First-principles data

crystal	case	theory	remark	¹¹B Fermi contact term A_iso [MHz]	A_dip(¹¹B) (A∥ = A_iso + 2A_dip) [MHz]
zinc-blende boron nitride	S substituting for N paired with a B vacancy, charge -1, spin 1/2, about C3v symmetry, nucleus: B with 4 N at 1.51 to 1.60 Å, 3.52 Å from the atom with the most spin, mean of 3 alike	r2SCAN on HSE06 geometries	in a test radical the isotropic part was over 25% off the all-electron value	-0.83	1.50